Calculated properties

- Sr₈Bi₅Cl (I-4): r2SCAN+rVV10 ρ 5.82 g/cm³, E_compound − E_competing phases 43 meV atom⁻¹, cohesive energy 3.43 eV/atom
- YBi₁₆Mg₇O₄₈ (Fmmm), treated as non-magnetic: r2SCANh ρ 7.88 g/cm³
- InSbSe3 (Cmc21): r2SCAN+rVV10 ρ 5.42 g/cm³, E_compound − E_competing phases 45 meV atom⁻¹, cohesive energy 3.16 eV/atom [experiment: InSbSe3 (α, orthorhombic): density 6.11 g/cm³ (calculated from lattice parameters)]
- CaMg₃GeN₄ (Cm): DFT-r2SCAN ρ 3.49 g/cm³, E_compound − E_competing phases 47 meV atom⁻¹, cohesive energy 4.22 eV/atom
- Mg₄TeS₃ (Pm-3m): DFT-r2SCAN ρ 3.33 g/cm³, E_compound − E_competing phases 143 meV atom⁻¹, cohesive energy 3.63 eV/atom
- Nd₅Ge₃O (P6₃/mcm): DFT-r2SCAN ρ 7.25 g/cm³, DOS at the Fermi level 0.391 per eV per atom
- scheelite-type CaZnF₄: DFT-r2SCAN ρ 3.97 g/cm³, E_compound − E_competing phases 13 meV atom⁻¹, cohesive energy 4.58 eV/atom
- cesium trivanadate (P2₁/m): DFT-r2SCAN ρ 3.89 g/cm³, E_compound − E_competing phases -15 meV atom⁻¹, cohesive energy 5.66 eV/atom
- Cd₂Ti₃O₈ (C2/m): DFT-r2SCAN ρ 5.28 g/cm³, E_compound − E_competing phases 12 meV atom⁻¹, cohesive energy 5.69 eV/atom
- Pt₈Sn (I4/mmm): DFT-r2SCAN ρ 19.75 g/cm³, E_compound − E_competing phases 5 meV atom⁻¹, cohesive energy 5.58 eV/atom, DOS at the Fermi level 1.00 per eV per atom
- Ca23CrSn4O32 (P2/m): r2SCANh ρ 3.82 g/cm³, E_compound − E_competing phases 44 meV atom⁻¹
- LiTaTeO₆ (R3): r2SCAN+rVV10 ρ 6.80 g/cm³, E_compound − E_competing phases -17 meV atom⁻¹, cohesive energy 5.42 eV/atom
- Sc₂Ti₃O₉ (C2/m): r2SCAN+rVV10 ρ 3.89 g/cm³, E_compound − E_competing phases 231 meV atom⁻¹, cohesive energy 6.83 eV/atom
- Hf2C (Fd-3m), no spin: DFT-r2SCAN ρ 12.41 g/cm³, cohesive energy 7.55 eV/atom, DOS at the Fermi level 0.309 per eV per atom
- LaNi₄Bi₁₂ (Im-3): r2SCAN+rVV10 ρ 10.75 g/cm³, E_compound − E_competing phases 32 meV atom⁻¹, cohesive energy 3.33 eV/atom, DOS at the Fermi level 0.62 per eV per atom
- La₆Pd₁₃Zn₄ (Im-3m): DFT-r2SCAN ρ 8.98 g/cm³, E_compound − E_competing phases -23 meV atom⁻¹, cohesive energy 4.42 eV/atom, DOS at the Fermi level 0.39 per eV per atom
- CsGaSe₃ (P2₁/c): r2SCAN+rVV10 ρ 4.60 g/cm³, E_compound − E_competing phases 5 meV atom⁻¹, cohesive energy 3.32 eV/atom
- K₂CrO₃ (C2/c): DFT-r2SCAN ρ 3.22 g/cm³, E_compound − E_competing phases 11 meV atom⁻¹, cohesive energy 4.35 eV/atom
- PrAgAl (Pnma): DFT-r2SCAN ρ 6.57 g/cm³, E_compound − E_competing phases 33 meV atom⁻¹, DOS at the Fermi level 0.85 per eV per atom
- α-silver gallium oxide (R-3m): r2SCAN+rVV10 ρ 7.35 g/cm³, E_compound − E_competing phases -67 meV atom⁻¹, cohesive energy 4.44 eV/atom
- BiTi₈O₇ (Cmmm): DFT-r2SCAN ρ 5.89 g/cm³, E_compound − E_competing phases 29 meV atom⁻¹, cohesive energy 6.18 eV/atom, DOS at the Fermi level 0.44 per eV per atom
- MgV2Ru3 (P4/mmm): r2SCAN+rVV10 ρ 8.62 g/cm³, E_compound − E_competing phases -36 meV atom⁻¹, cohesive energy 5.64 eV/atom, DOS at the Fermi level 0.43 per eV per atom
- Hf₃InB₂ (P6₃/mmc): DFT-r2SCAN ρ 10.75 g/cm³, cohesive energy 6.15 eV/atom, DOS at the Fermi level 0.456 per eV per atom
- Cu₁₅Sn₄ (I-43d): DFT-r2SCAN ρ 9.04 g/cm³, E_compound − E_competing phases 58 meV atom⁻¹, cohesive energy 3.70 eV/atom, DOS at the Fermi level 0.18 per eV per atom
- Ag8Mg15Al8SnTe32 (I-4): DFT-r2SCAN ρ 4.49 g/cm³, E_compound − E_competing phases 20 meV atom⁻¹, cohesive energy 3.10 eV/atom
- FeCr₈Mo₇F₄₈ (R-3): r2SCAN+U ρ 4.18 g/cm³, E_compound − E_competing phases 2 meV atom⁻¹
- YAP (yttrium orthoaluminate): DFT-r2SCAN ρ 5.35 g/cm³, E_compound − E_competing phases -1 meV atom⁻¹, cohesive energy 6.88 eV/atom [experiment: density 5.35 g/cm³ (orthorhombic, single crystal, undoped)]
- olivine-type LiScSiO₄: DFT-r2SCAN ρ 3.20 g/cm³, E_compound − E_competing phases -14 meV atom⁻¹, cohesive energy 6.32 eV/atom
- ilmenite-type magnesium metagermanate (R-3): DFT-r2SCAN ρ 4.96 g/cm³, E_compound − E_competing phases 9 meV atom⁻¹, cohesive energy 5.16 eV/atom [experiment: density 4.97 g/cm³ (ilmenite)]
- Sn₅(BF₄)F₉ (P2₁/c): r2SCAN+rVV10 ρ 4.63 g/cm³, E_compound − E_competing phases 0 meV atom⁻¹, cohesive energy 4.45 eV/atom
- Fe₅SiB₂ (I4/mcm): DFT-r2SCAN ρ 6.92 g/cm³, E_compound − E_competing phases -3 meV atom⁻¹, cohesive energy 5.31 eV/atom, DOS at the Fermi level 0.52 per eV per atom
- lutetium nitride (Fm-3m): DFT-r2SCAN ρ 11.81 g/cm³, E_compound − E_competing phases -730 meV atom⁻¹, cohesive energy 6.63 eV/atom [experiment: density 11.59 g/cm³ (cubic, theoretical)]